Calculated properties

r2SCAN+rVV10 run on CsSnF3 (#160) finished: density = 4.69 g/cm³, cohesive energy = 4.08 eV/atom
r2SCAN run on BaNb2O6 (#165) finished: density = 4.94 g/cm³, cohesive energy = 6.66 eV/atom; vs experimental value: BaNb2O6 (phase not stated): density = 5.44 g/cm³
r2SCAN+rVV10 run on Zr2SnB (#194) finished: density = 6.73 g/cm³, energy above competing phases = 167 meV/atom, cohesive energy = 6.12 eV/atom, states at Fermi level = 0.26 per eV per atom
r2SCAN+rVV10 run on ZrTi(CN2)N2 (#156) finished: density = 4.27 g/cm³, energy above competing phases = 89 meV/atom, cohesive energy = 6.57 eV/atom
r2SCAN+rVV10 run on Pd2AuTe3Se3 (#146) finished: density = 8.51 g/cm³, energy above competing phases = 31 meV/atom, cohesive energy = 3.38 eV/atom, states at Fermi level = 0.53 per eV per atom
r2SCAN+rVV10 run on Cs2Te2 (#71) finished: density = 4.00 g/cm³, energy above competing phases = 76 meV/atom, cohesive energy = 2.67 eV/atom
r2SCAN run on NaHf3N4 (R-3m) finished: density = 10.36 g/cm³, energy above competing phases = 26 meV/atom, cohesive energy = 6.62 eV/atom, states at Fermi level = 0.15 per eV per atom
r2SCAN+rVV10 run on MgInN (#129) finished: density = 4.74 g/cm³, cohesive energy = 3.61 eV/atom, states at Fermi level = 0.124 per eV per atom